Calculated properties

At the optB88-vdW level, Pt2SSe2Te (space group No. 8) shows an average DOS within approximately ±0.4 eV of the Fermi level of 0.230 states/eV per atom.
At the r2SCAN+rVV10 level, a Pd-on-Au substitution (PdAu) in NiAu2 (space group No. 139) (site fraction 1/18) (remark: doubtful) shows an average DOS within approximately ±0.4 eV of the Fermi level of 0.816 states/eV per atom, a spin polarization near the Fermi level of -21.89 %, a total spin moment ms of the cell of 2.836 μ_B and a largest on-site spin moment of 0.814 μ_B.